Calculated properties

Task: estimate the r2SCAN+rVV10 result for Al (100) on MoP2 (010).
Answer: ideal work of separation (W_sep) 1.60 J m-2, shortest nearest-neighbour distance across the interface 2.36 Å and ΔΦ (Al relative to MoP2) -0.635 eV

Task: estimate the r2SCAN+rVV10 result for SrIn2P2 (0001) on LaOF (101).
Answer: ideal work of separation (W_sep) 1.10 J m-2, shortest nearest-neighbour distance across the interface 2.08 Å and interface dipole Δ 0.822 eV

Q: What does r2SCAN+rVV10 give for Y2C (0001) on Te (10-10) (remark: this method failed a lab check: work of separation)?
A: The ideal work of separation (W_sep) is 2.70 J m-2.

Task: estimate the r2SCAN+rVV10 result for R-3c Cr2O3(10-11) on R-3c Al2O3(01-12), fit 3.
Answer: ideal work of separation (W_sep) 1.85 J m-2, shortest nearest-neighbour distance across the interface 1.81 Å and interface dipole Δ 0.316 eV